Computed values

MnFePtNi (space group Pmmm), -3% uniaxial strain along [100]; TPSS; net magnetic moment 1.9 μB/atom
VNbO$_4$ (space group I4$_1$md), spins ferromagnetic; DFT-PBEsol; net magnetic moment 0.3 μB/atom